DFT results

PBEsol run on cristobalite-type germania (P41212), under biaxial strain of +0.8% in the (100) plane finished: mean electron effective mass = 0.45 m_e
mBJ run on NaBaZnSb (F-43m) finished: mean electron effective mass = 0.24 m_e
TASK run on Al7P4As3 (R3m) finished: mean electron effective mass = 0.33 m_e
r2SCAN+rVV10 run on Ba2LiO2F (R-3m) finished: mean electron effective mass = 0.57 m_e
PBEsol run on BaHfAsPO8 (Cm), under biaxial strain of +1.6% in the (100) plane (remark: doubtful) finished: mean electron effective mass = 0.74 m_e
MVS run on sodium zinc arsenate (I-4) finished: mean electron effective mass = 0.45 m_e
rVV10 run on C7H3F2As (P21/m) finished: mean electron effective mass = 2.62 m_e
PBEsol run on Cs2PbO2 (P-1) finished: mean electron effective mass = 0.77 m_e
HSE06+D3(BJ) run on C5H3At2N (Fmm2) finished: mean electron effective mass = 0.75 m_e
r2SCAN+rVV10 run on Cs3SO4H (P-43m), +2% uniaxial deformation along [111] finished: mean electron effective mass = 0.52 m_e
r2SCAN run on Pb4CdS2Se3 (R3m) (remark: doubtful) finished: mean electron effective mass = 0.24 m_e
PBEsol run on Sr2AlNbO6 (C2/m) finished: mean electron effective mass = 0.88 m_e